Simulation summary

At the PBEsol+D3(BJ) level, InAl₃P₄ in Cm (remark: doubtful: it includes the strain energy of another functional's geometry) shows a formation energy of -0.40 eV/atom.
According to r2SCAN+D3(BJ)+SOC, V₅Sb₄ in I4/m (remark: doubtful: it includes the strain energy of another functional's geometry) has a formation energy of -0.17 eV/atom.
At the PET-OMat-S (machine-learned potential) level, CoCuC₈N₁₂ in Cmmm (remark: not the ground state; doubtful: it includes the strain energy of another functional's geometry) shows a formation energy of 0.29 eV/atom.
At the optB88-vdW level, Hf₂Zn₂Ga in Cmmm (remark: doubtful: it includes the strain energy of another functional's geometry) shows a formation energy of -0.33 eV/atom.